interstitial Cu at the Σ5 (210)[001] symmetric tilt grain boundary in diamond-cubic Si, charge state q = 0, one solute per 0.99 nm² of boundary by DD-PBE0 (remark: not checked against measurements; its electronic state is unsure) → lowest segregation energy, referenced to an interstitial site in bulk Si (negative values favour segregation) -0.44 eV